Calculated properties

## N dangling bond (backed by two Si) near the interface of Si₃N₄ on the polar faces of Al₀.₂₅Ga₀.₇₅N, 4.8 Å into the amorphous Si3N4 from interface 2, the N face, (000-1), of Al0.25Ga0.75N against Si3N4, total charge 0, reaction: N• + H2 → N-H + H
r2SCAN+rVV10 results
remark: one path at one site in one model; not checked against measurements
IS energy referenced to the separated reactants, neutral dangling bond and gas-phase H₂: 0.30 eV
energy at the top of the minimum-energy path relative to the unreacted neutral dangling bond and isolated H₂: 0.35 eV
ΔE_FS vs. DB⁰ + H₂(g): -0.06 eV
reaction energy at infinite separation of reactants and products: -0.03 eV

## α-alumina, Hf(Al) center, q = +1, w/o free-carrier scattering, directional avg.
r2SCAN + T-matrix and Boltzmann transport results
remark: this method missed its lab check on dopants that give free carriers; the defect's scattering is probably a little low; may not be converged in the phonon mesh
defect density threshold for 10% suppression of κ_ph at T = 300 K: 1.3e+19 cm⁻³
defect density threshold for 50% suppression of κ_ph at T = 300 K: 2.6e+20 cm⁻³

## monolayer PtSe₂ on monolayer HfS₂ (parallel, AbC AbC stacking), bottom-up stacking notation, uppercase anions, strained into a commensurate 1×1 cell
HSE06 on r2SCAN+rVV10 geometries results
remark: not checked against measurements
calculated band gap: 1.05 eV

## monoclinic HfO2 (P21/c), interstitial Rh, net spin 0 μB at charge +1 and 1 μB at charge 0
HISS results
remark: one charge is never the lowest (negative U); a lower electronic state was found; the host also self-traps holes; such values missed their lab check
E_em for hole capture at q = 0 (vertical, if radiative): 3.44 eV